Calculated properties

Crystal, Symmetry, Case, Method, Remark, Result
3C polytype of SiC (F-43m) with zinc substituting for 3.12% of the silicon at a dopant density of 1.5×10²¹ cm⁻³, -, "periodic neutral impurities, r2SCAN lattice of the undoped host, spin-orbit coupling neglected", HSE06 on r2SCAN geometries, not checked against measurements; its carriers are neither clearly free nor bound, total moment μ_tot per dopant 2 μB; magnetisation projected onto the Zn atom 0.17 μB; magnetic moment on the nearest neighbors of Zn 0.69 μB
amorphous In-Ga-Zn oxide (In:Ga:Zn = 1:3:6), -, "O atom (neighbours Ga at 1.82 Å (which has 4 O), Ga at 1.84 Å (4 O), Zn at 1.97 Å (4 O)), defect-free, quenched sample 6", LAK ΔSCF on r2SCAN geometries, not checked against measurements; a learned potential made the glass, O 1s core-level binding energy shift relative to the O average in the defect-free film 0.71 eV
"ZrSe2 under SnSSe (Se-Sn-S from the bottom), AbC CaB-stacked bilayer", -, "stacking order: bottom → top, anions: uppercase, in-plane lattices: strained to match", HSE06-D3(BJ) on r2SCAN+rVV10 geometries, not checked against measurements, "Δφ (electrostatic potential in vacuum, above minus below) -231.6 mV"
La diffusion along the coincidence interface between Rh (111) and the Al-terminated (0001) face of α-Al2O3, -, "3:1 heterointerface supercell, azimuthal angle 30°, misfit strain of -2.2% and -2.2% accommodated in Al2O3", r2SCAN, this method missed its lab check; an idealized interface; the cell's two interfaces act on each other across the thin layer, Em(La_Rh–V_Rh) along [-101] 2.59 eV; Em(La_Rh–V_Rh) along [1-21] 2.59 eV
ruthenium aluminide (RuAl), Pm-3m, "randomly distributed substitutional Zn on Ru sites, 6.1 defects per 100 lattice sites, i.e. 12% of the Ru sublattice", PBEsol, -, "r.m.s. atomic displacement √⟨u²⟩ relative to the lattice sites 0.10 angstrom; maximum principal strain of any cell against the equal-volume ideal crystal, uncertainty up to 2 percentage points 0.7 %"
Si–O bond cleavage in Si(OSiH3)(OH)2-OH (SiO2 cluster model) by two HF molecules in aqueous solution, -, "associative mechanism, not the lowest pathway located, 3 additional explicit waters, preformed etchant complex at 1 mol/L", DLPNO-CCSD(T)/CBS//B3LYP-D4 plus ωB97M-V/SMD solvation, this method missed its lab check, "overall free-energy barrier ΔG‡ (25 °C, largest climb from the reactants or any earlier minimum) 72.5 kJ mol⁻¹"
HfO2 on SiO2 (both amorphous), -, Hf atom (bonded to 8 O at 2.04 to 2.34 Å; 3.2 Å from the defect's centre; 2.0 Å into the amorphous HfO2 from the interface) at interstitial O (charge 0; 3.4 Å into the amorphous HfO2 from the interface) in a stack, HSE06, one small model of the interface, "hafnium partial atomic charge (IAO scheme, ground state) 1.57 e"
amorphous oxide with a metal composition of In:Ga:Zn = 4:2:3, -, "O atom (neighbours Ga at 1.84 Å (which has 4 O), Zn at 1.97 Å (4 O), In at 2.19 Å (5 O); 3.22 Å from the defect) at an O vacancy holding one H (charge 0; as H on metal; the missing O was bonded to 2 In and 2 Zn; nearest metals In at 1.9 Å, Zn at 2.2 Å, In at 2.3 Å, Zn at 2.3 Å and In at 3.3 Å)", r2SCAN, a learned potential made the glass; this form is never the stable one in HSE06, s-projected atomic spin population (PAW sphere) 0.009 electrons; p spin population ρp inside the atom's PAW sphere 0.071 electrons